Calculations on Cs₃RbCu₂P₂ (Pm, #6) with MS-PBEl yield a calculated smallest direct gap of 1.251 eV. Calculations on Li2ZnF4 (I4/mmm) with HSE06 yield a calculated smallest direct gap of 7.721 eV.